First-principles data

| Compound | Case | Theory | Remark | Result |
|---|---|---|---|---|
| bare tungsten(110) | Mo(CO)6 adsorbed on a full inhibitor layer of acetylacetone (enol) (bound by Hacac → C5H7O2* + ½ H2; 2.7 per nm²), 1.48 nm² periodic slab model | transition-state theory on optB88-vdW//r2SCAN+rVV10 | not checked against measurements; with estimated vibrations | log10 of the rate coefficient for molecular desorption in s⁻¹ at 150 °C 11.8; log10 of the rate coefficient for molecular desorption in s⁻¹ at 250 °C 12.7 |
| bare ruthenium(0001) | (1-ethyl-1,4-cyclohexadiene)(ethylbenzene)ruthenium adsorbed on a full inhibitor layer of ethanol (bound by EtOH → C2H5O* + ½ H2; 5.7 per nm²), less one molecule per cell,, 1.57 nm² periodic slab model | transition-state theory on optB88-vdW//r2SCAN+rVV10 | not checked against measurements; the inhibitors move aside, over an unknown barrier; with estimated vibrations | log10 of the rate coefficient for molecular desorption in s⁻¹ at 150 °C 10.1; log10 of the rate coefficient for molecular desorption in s⁻¹ at 250 °C 11.8; log10 of the rate coefficient for molecular desorption in s⁻¹ at 350 °C 13.0 |
| amorphous SiO2 with 4.1 OH per nm² | TiI4 adsorbed, 1.45 nm² cell | transition-state theory on rev-vdW-DF2//r2SCAN+rVV10 | not checked against measurements; one patch of a glass that a learned potential made; the slab has a lower form | log10 of the rate coefficient for molecular desorption in s⁻¹ at 150 °C 12.5 |
| bare TiN(100) | bis(cyclopentadienyl)ruthenium adsorbed on a full inhibitor layer of ethanol (bound by EtOH → C2H5O* + ½ H2; 6.7 per nm²), 1.78 nm² cell | transition-state theory on rev-vdW-DF2//r2SCAN+rVV10 | not checked against measurements; with estimated vibrations | log10 of the rate coefficient for molecular desorption in s⁻¹ at 150 °C 12.7 |